Compound & Space group & Case & Functional & Remark & Result \\
\hline
Ni7Al & I4/mmm & (100) surface, 7.0 Å film & DFT-PBEsol & - & theoretical E$_{gap}$ 0.00 eV \\
BaRh$_{2}$Si$_{9}$ & P$\bar{1}$, No. 2 & neutral H interstitial defect ($\mathrm{H_{i}}$), 48-atom cell, from the pure elements & DFT-PBEsol & - & E$_{form}$ 0.44 eV \\
SbAlTe3 & P-1 & - & DFT-PBEsol & - & theoretical E$_{gap}$ 0.00 eV \\
Sr$_{2}$PbGe$_{2}$ & Cmmm, No. 65 & (100) slab, 4.0 Å film & hybrid DFT (HSE06) & doubtful & mean density of states in a window of roughly ±0.2 eV centred on E$_{F}$ 0.668 states/eV per atom \\
LaAuGaAl$_{2}$ & Imm2, No. 44 & (100) slab, 8.6 Å film & SCAN+rVV10 & doubtful: it includes the strain energy of another functional's geometry & surface energy 1.46 J/m² \\
Sc$_{4}$Rh$_{2}$NiGa & R$\bar{3}$m, No. 166 & (10$\bar{1}$0) slab, 3.9 Å film & PET-OMat-S (machine-learned potential) & - & surface energy 1.35 J/m² \\
CoGe2 & Fm-3m & - & SOGGA11 & - & bulk modulus K 121 GPa \\
Mg$_{2}$YAg & - & (110)-oriented slab, about 7 Å thick, with Hg for the outermost Mg & DFT (r2SCAN) & - & vacuum work function 3.61 eV \\
In$_{2}$S$_{2}$Se & C2/c, No. 15 & (001) slab, 8.9 Å film & DFT (r2SCAN) & - & surface energy 0.04 J/m² \\
Y$_{5}$S$_{7}$ & C2/m, No. 12 & neutral S interstitial ($\mathrm{S_{i}}$), 36-atom cell, S-rich & DFT-PBEsol & - & E$_{form}$ -0.51 eV \\
Na$_{2}$TiTeO$_{6}$ & R$\bar{3}$, No. 148 & (11$\bar{2}$0) slab, 10.8 Å film & HISS & - & theoretical E$_{gap}$ 4.61 eV \\
Rh$_{6}$CoPt$_{2}$ & - & (100)-oriented slab, about 11 Å thick (on the ordered crystal's own axes), with Cu for the outermost Rh & HISS & - & theoretical E$_{gap}$ 0.00 eV \\